Compound  Symmetry  Method  Remark  Highest optical phonon frequency at Γ [cm⁻¹]
GaAlO3  R3c, rhombohedral  PET-OMAD-S (machine-learned potential)  without LO-TO splitting  691